- N solute at the Σ19(116)[1-10] symmetric tilt GB in bcc Mo, with 1.63 solute atoms per square nanometre: DFT (PBEsol) (remark: the same calculation in r2SCAN missed its lab check) energy change on moving the solute from its most stable bulk Mo site to the most stable segregation site (negative if bound) -2.12 eV